First-principles data

Formula  Space group  Case  Theory  Remark  Result
RbHoMgBr6  P-31c  -  r²SCAN+rVV10 shifted to the HSE06 gap  -  static refractive index n(0) 1.74; high-frequency dielectric constant 3.02; n at 589 nm 1.77; static electronic birefringence 0.016; birefringence at 589 nm 0.018; V-number 33
C₁₂H₃₂Br₂CuO₁₀  P1̄, #2  -  r²SCAN+rVV10  -  300 K effective density of valence-band states NV 3.7e+20 per cm³; separation of the two highest valence bands in the VBM spin channel 0.45 eV; energy distance to the opposite-spin VBM 0.39 eV
K3CeAc3O8  R-3m  -  r²SCAN  -  electric field gradient (EFG) Vzz at actinium nuclei 52.9 ×10²¹ V/m²; asymmetry parameter η of the Ac EFG tensor 0.38
MgPd14Zn  P4/mmm  -  r²SCAN  -  Re εr at 633 nm wavelength -14; imaginary permittivity ε″ at 633 nm 19
In₅NiPd₄  P4/mmm, #123  -  r²SCAN  -  imaginary dielectric function ε2 (interband only) at 3 eV 9.8; imaginary dielectric function ε2 (interband only) at 5 eV 8.2
K₂MgNp₂S₆  C2/m, #12  -  r²SCAN+rVV10  -  electron density-of-states effective mass 9.5 m₀; NC (300 K) 7.4e+20 per cm³; E(next same-spin CB) − E(lowest CB) 0.05 eV; effective mass of holes 16 m₀; density-of-states mass md* for holes 16 m₀; 300 K effective density of valence-band states NV 1.6e+21 per cm³
Ba₄Ga₃Si₂₀ clathrate  -  -  r²SCAN  -  3p orbital population per Si atom (occupied states) 3.0; DOS-weighted average of E − EF over occupied Si 3p states -4.50 eV
Cl₆In₃RbTl₂  C2/m, #12  -  r²SCAN+rVV10  -  mean net atomic charge of Rb from Bader analysis 0.85 e; mean net atomic charge of Tl from Bader analysis 0.72 e; mean net atomic charge of In from Bader analysis 0.78 e; mean net atomic charge of Cl from Bader analysis -0.77 e
Ca₃Gd₄O₉  R3, #146  -  r²SCAN  -  net magnetization 0.00 μB/atom
B₂Ir₅Sc₃  P4/mbm, #127  193Ir Mössbauer resonance  r²SCAN  -  mean isomer shift δ with respect to metallic iridium 0.22 mm/s
Ga₁₀Os₃Tm₂  P4/mbm, #127  -  r²SCAN  -  imaginary dielectric function ε2 (interband only) at 0.5 eV 43; imaginary dielectric function ε2 (interband only) at 0.75 eV 20; imaginary dielectric function ε2 (interband only) at 1 eV 19; imaginary dielectric function ε2 (interband only) at 1.25 eV 23; imaginary dielectric function ε2 (interband only) at 1.5 eV 16; imaginary dielectric function ε2 (interband only) at 2 eV 16
In₂PTi₆  P6̄2m, #189  -  r²SCAN  -  mean atomic volume 17.6 Å³ per atom
Br₄ITl₃  Pmmn, #59  -  r²SCAN+rVV10  -  electric field gradient (EFG) Vzz at iodine nuclei 157 ×10²¹ V/m²; asymmetry parameter η of the I EFG tensor 0.05; absolute value of the nuclear quadrupole coupling constant of iodine 2619 MHz; highest ν_NQR(I) 785 MHz
GaGe₃Rh₄  R3, #146  -  r²SCAN  -  4s orbital population per Ge atom (occupied states) 1.3; DOS-weighted average of E − EF over occupied Ge 4s states -9.40 eV; 4p orbital population per Ge atom (occupied states) 2.6; DOS-weighted average of E − EF over occupied Ge 4p states -4.45 eV
B₃FeTa  Cmcm, #63  -  r²SCAN  -  total DOS at the Fermi energy calculated with SOC 0.29 per eV per atom; cohesive energy including spin-orbit coupling 6.66 eV per atom
CoIn₃Y₈  P6₃mc, #186  -  r²SCAN  -  4d orbital population per Y atom (occupied states) 2.0; DOS-weighted average of E − EF over occupied Y 4d states -1.45 eV; 3d orbital population per Co atom (occupied states) 7.8; DOS-weighted average of E − EF over occupied Co 3d states -1.80 eV; 5s orbital population per In atom (occupied states) 1.2; DOS-weighted average of E − EF over occupied In 5s states -5.82 eV
Ta₂Tc  I4/mmm, #139  -  r²SCAN  -  total DOS at the Fermi energy calculated with SOC 0.33 per eV per atom
Cl₆CuNaZn₂  C2/c, #15  -  r²SCAN+rVV10  -  electron density-of-states effective mass 0.42 m₀; NC (300 K) 6.8e+18 per cm³; energy separation to the next conduction band 1.21 eV; effective mass of holes 25 m₀; density-of-states mass md* for holes 15 m₀; 300 K effective density of valence-band states NV 1.5e+21 per cm³
Ga₃Mg₅  I4/mcm, #140  -  r²SCAN  -  L* (CIELAB colour) 90; a* (CIELAB colour) 1; CIELAB yellow-blue coordinate b* 0.00; CIELAB chroma C* 1
Ge₂Ni₄Sc₂Si₂Zr  Immm, #71  -  r²SCAN  -  ρλ product along the least favorable axis 28.5 ×10⁻¹⁶ Ω m²
CoMnO₈Pa₂  I4̄, #82  -  r²SCAN+U shifted to the HSE06 gap  -  n(E ⊥ c) at 589 nm 2.53; index of refraction for c-polarized light (589 nm) 2.48
AgCsTe  P6̄m2, #187  -  r²SCAN+rVV10  -  electron density-of-states effective mass 0.15 m₀; NC (300 K) 1.5e+18 per cm³; energy separation to the next conduction band 1.35 eV; effective mass of holes 0.41 m₀; density-of-states mass md* for holes 1.2 m₀; 300 K effective density of valence-band states NV 3.1e+19 per cm³
La4Ru2Zn  R-3m  -  r²SCAN  -  La-5d N(EF) per eV per La atom 0.82; La-4f N(EF) per eV per La atom 0.069; Ru-4d N(EF) per eV per Ru atom 0.32; Zn-3d N(EF) per eV per Zn atom 0.008
AgPrSb₂  P4/nmm, #129  -  r²SCAN+rVV10  -  mean net atomic charge of Pr from Bader analysis 1.52 e; mean net atomic charge of Ag from Bader analysis -0.16 e; mean net atomic charge of Sb from Bader analysis -0.68 e
CuS₅Y₆  C2/m, #12  -  r²SCAN  -  g(EF) 0.35 per eV per atom
O₄PSrTl  P2₁/m, #11  -  r²SCAN+rVV10  -  mean Bader atomic volume of thallium 31.5 Å^3; mean Bader atomic volume of strontium 17.1 Å^3; mean Bader atomic volume of phosphorus 2.8 Å^3; mean Bader atomic volume of oxygen 16.4 Å^3
Cs2TlCrCl6  Fm-3m  -  r²SCAN+U+rVV10  -  closest Cr–Cl contact distance 2.36 Å; closest Tl–Cl contact distance 2.97 Å; closest Cs–Cl contact distance 3.78 Å
Ga₄Ir₅Sr₂  Fmmm, #69  193Ir Mössbauer resonance  r²SCAN  -  mean isomer shift δ with respect to metallic iridium -0.13 mm/s
Co₃LaSn₂  P6₃/mmc, #194  -  r²SCAN  -  5s orbital population per Sn atom (occupied states) 1.4; DOS-weighted average of E − EF over occupied Sn 5s states -7.98 eV; 5p orbital population per Sn atom (occupied states) 3.0; DOS-weighted average of E − EF over occupied Sn 5p states -3.07 eV
CrMoSi₄  C2/m, #12  -  r²SCAN  -  imaginary dielectric function ε2 (interband only) at 3 eV 20; imaginary dielectric function ε2 (interband only) at 5 eV 24
In₂Nb₅  C2/m, #12  -  r²SCAN  metallic, and in good metals electrons carry most of the heat  B/G 2.79; compressional wave velocity 5.08 km s⁻¹; speed of sound (transverse waves) 2.50 km s⁻¹; vm 2.81 km s⁻¹; TD 313 K; lower limit of lattice thermal conductivity 0.79 W/m·K
GaPd₃Sr₄  Pmm2, #25  -  r²SCAN  -  bare Drude plasma energy 2.99 eV; lowest principal unscreened plasma frequency 1.91 eV; lowest plasmon energy 6.77 eV; −Re(ε)/Im(ε) at a wavelength of 633 nm 0.28; αs (opaque sample) 46 %; visible light transmission (VLT) through a 10 nm film 40 %